Computed values

crystal  space group  functional  result
trigonal Ti<sub>6</sub>Sn<sub>2</sub>N  P-3m1, no. 164  r2SCAN meta-GGA  cell volume per atom 16.1 Å³ per atom
trigonal Ba<sub>2</sub>BeIrO<sub>6</sub>  P-3m1, no. 164  r2SCAN meta-GGA  net magnetic moment μ 0.00 Bohr magnetons per atom
hexagonal TiRuAs  P-62m, no. 189  PET-MAD, harmonic (on a structure that the potential relaxed and DFT didn't)  lowest Γ-point optical phonon frequency from a machine-learned potential (negative if imaginary) 31 cm⁻¹; ω<sub>max</sub>(Γ) (MLIP, no LO-TO splitting) 299 cm⁻¹; lowest cell-doubling zone-boundary phonon frequency (MLIP, imaginary modes shown as negative) -43 cm⁻¹; largest imaginary phonon frequency from a machine-learning potential (given as negative, 0 if none) -43 cm⁻¹; maximum phonon frequency (machine-learning potential) 317 cm⁻¹
cubic YScFe<sub>4</sub>  F-43m, no. 216  r2SCAN meta-GGA  heat of formation -0.04 eV/atom